Task: estimate the OFR2 result for Zr3Pt2LiZn3 [P-62m, No. 189] (in the unit cell of Zr3Pt2PdZn3).
Answer: DOS within ~0.2 eV of E_F 0.569 states/eV per atom

Q: What does HSE06 give for NaSr2NSe [P4/mmm, No. 123]?
A: The computed VBM–CBM gap is 0.9 eV.

Q: What does GGA-PBEsol give for CsInO2 [R3m]?
A: The static dielectric constant κ is 13.

Task: estimate the HSE06 result for La2SbTe [R3m, No. 160].
Answer: DOS within ~0.2 eV of E_F 0.627 states/eV per atom and average band velocity magnitude at E_F 3.581 10⁵ m/s

Q: What does AM05+SOC give for CoPdAgIn [Pmmm, No. 47] ([001], [010] shear strain component = +3%)?
A: The DOS within ~0.2 eV of E_F is 1.081 states/eV per atom, the maximum atom-resolved spin moment is 1.380 Bohr magnetons and the largest absolute orbital contribution to an atom's magnetic moment is 0.144 Bohr magnetons.

Q: What does r2SCANh give for Rb2Ra2SO2 [C2/m, No. 12]?
A: The mixing energy relative to Rb2Ra2O3 and Rb2Ra2S3 in the C2/m structure is -8.386 meV atom⁻¹.

Q: What does r²SCAN give for Ti4AlGe [I422, No. 97]?
A: The DOS within ~0.2 eV of E_F is 0.728 states/eV per atom.

Q: What does PET-OMAD-S+D3(BJ) (machine-learned potential) give for Mg6ZrO8 [Fm-3m, No. 225] (remark: without LO-TO splitting)?
A: The ω_max(Γ) is 665 cm-1.

Task: estimate the LDA result for Hf3BN2 [Immm, No. 71] (-1.5% biaxial strain parallel to (001)).
Answer: DOS within ~0.2 eV of E_F 0.247 states/eV per atom

Q: What does PET-OMAD-S (machine-learned potential) give for InAlGa2As2Sb2 [Pm, No. 6]?
A: The formation enthalpy is -0.2 eV/atom.

Task: estimate the r²SCAN result for LaYSeP [R3m, No. 160].
Answer: formation enthalpy -2.1 eV/atom

Task: estimate the PET-OMat-S+D3(BJ) (machine-learned potential) result for BeMg3Se2Te2 [Pmm2, No. 25] (remark: without LO-TO splitting).
Answer: ω_max(Γ) 466 cm-1

Task: estimate the PET-OMat-S (machine-learned potential) result for ScInZr4N6 [C2/m, No. 12].
Answer: cell volume per atom 12 Å3/atom

Q: What does MACE-MPA-0 (machine-learned potential) give for Au2Cu2SnSb [I4mm] (-1% biaxial strain in the (001) plane) (remark: without LO-TO splitting)?
A: The ω_max(Γ) is 154 cm-1.

Q: What does optB88-vdW give for RbAu3Si [R3m] (+1.5% biaxial strain in the (11-20) plane)?
A: The cell volume per atom is 24 Å3/atom.

Task: estimate the LDA result for ZrPt2Ni [P4/mmm, No. 123].
Answer: DOS within ~0.2 eV of E_F 0.264 states/eV per atom and average band velocity magnitude at E_F 2.689 10⁵ m/s

Task: estimate the PET-MAD-S 1.6 (machine-learned potential) result for Fr2K2OCl2 [I4/mmm, No. 139].
Answer: cell volume per atom 34 Å3/atom

Task: estimate the RPA@r2SCAN result for PtNiAl2 [P4/mmm, No. 123].
Answer: structural energy difference relative to the Fm-3m form 32.07 meV atom⁻¹

Q: What does PET-OMat-S (machine-learned potential) give for WRuCo2 [P4/mmm]?
A: The cell volume per atom is 13 Å3/atom.

Task: estimate the HSE06 result for Ag4Cl3Br [I-42m, No. 121] (under uniaxial strain of +1.5% in the [001] direction, other dimensions fixed).
Answer: computed VBM–CBM gap 2.7 eV

Q: What does rVV10 give for Bi2OS2 [P4/nmm, No. 129] (+1.5% biaxial strain parallel to (110)) (remark: without LO-TO splitting)?
A: The ω_max(Γ) is 439 cm-1.

Task: estimate the GGA-PBEsol result for RbTaSICl3 [P1, No. 1].
Answer: static dielectric constant κ 8

Task: estimate the r²SCAN result for Mg3Hg2O5 [Immm, No. 71].
Answer: cell volume per atom 12 Å3/atom

Q: What does LDA give for tantalum(IV) fluoride [I4/mmm, No. 139] (-1% biaxial strain parallel to (001))?
A: The cell volume per atom is 12 Å3/atom.